formula; space group; case; method; remark; result
Ca2NH; Fd-3m; neutral H interstitial, 32-atom cell; PBEsol0; -; "calculated HOMO-LUMO gap 0.000 eV; total spin magnetic moment of the cell 1 μB; maximum atom-resolved spin moment 0.263 μB"
tetragonal K5AuO2Te; P4/mmm; Pb on the Au site (Pb_Au), substitution level 1/4; HSE06; -; "calculated HOMO-LUMO gap 1.071 eV; total spin magnetic moment of the cell 1 μB; maximum atom-resolved spin moment 0.064 μB"
HgGeSb2; I-42d; -; r2SCAN+D3(BJ)-ATM; -; calculated HOMO-LUMO gap 0.000 eV
trigonal Mg3Nb6O11; P-3m1; Li on the Nb site (Li_Nb), substitution level 1/12; HSE06; -; calculated HOMO-LUMO gap 0.000 eV
rhombohedral BaBiO3; R-3; Pd substituting for Bi (site 2 of 2), 1 in 8; HSE06; doubtful: a missing or small moment may come from starting with too little spin, or none; calculated HOMO-LUMO gap 0.000 eV
orthorhombic TiI2O7; Cmc2_1; neutral native I interstitial (I_i), supercell of 40 atoms; r2SCAN+rVV10; doubtful: the cell's symmetry or starting geometry may have kept it from a lower structure; calculated HOMO-LUMO gap 0.000 eV
chalcopyrite ZnGeSb2; -; neutral missing Zn atom (v_Zn), supercell of 32 atoms; LDA; -; calculated HOMO-LUMO gap 0.000 eV
rhombohedral Sb2Te3; R-3m; -; LDA; -; calculated HOMO-LUMO gap 0.135 eV
trigonal GaAlPAs; P3m1; neutral Al-on-P antisite defect (Al_P), supercell of 36 atoms; AK13; -; calculated HOMO-LUMO gap 0.361 eV
SrPdF5; C2/c; Au substituting for Pd, 25% Au; HSE06; -; calculated HOMO-LUMO gap 1.071 eV
tetragonal K2Sc2As2O; I4/mmm; neutral native As interstitial (As_i), supercell of 35 atoms; LDA; -; calculated HOMO-LUMO gap 0.000 eV
trigonal In5GaSe3S3; P3m1; Pb on the Ga site (Pb_Ga), substitution level 1/4; LDA; -; calculated HOMO-LUMO gap 0.000 eV